First-principles data

Ir2C (iridium carbide) in Pnnm by PBEsol+SOC => theoretical band gap 0.00 eV
CsNa2SbSe4 in I-42m by HSE06 => theoretical band gap 2.64 eV
SrMg2TeO6 in R-3 by DD-r2SCANH => theoretical band gap 6.68 eV
ordered CaIn0.5Ga0.5N in P4mm, 3 GPa by AM05 => theoretical band gap 0.00 eV
Na3Ba2CaP2As in Amm2 by MGGAC => theoretical band gap 1.87 eV
2H-WS2 by vdW-DF-cx => theoretical band gap 0.89 eV; vs observed: band gap = 1.3 eV (2H, bulk)
ordered In0.2Ga0.2Al0.6P in R3m by PBEsol => theoretical band gap 1.04 eV
IrAlS in Pmn21 by DD-PBE0 => theoretical band gap 0.91 eV